We ran DFT-PBEsol on monoclinic TaNbP2 (C2) (C2 ordered phase) and found that its energy relative to the Pc ordering with 38% unlike pairs is -0.152 meV/atom.